Calculated properties

TiGa2O5 in C2/c, uniaxial strain ε = +1.6% along [010] by GFN1-xTB (tight binding) → atomic volume 10.1 Å³/atom